Simulation summary

- Ta2C (P-3m1), Pt on C's site: DFT (r2SCAN) QTAIM atomic charge q(Pt) -1.94 e, local magnetic moment on Pt 0 Bohr magnetons, V_rel 18.2 Å3, closest Pt-Ta contact 2.34 angstrom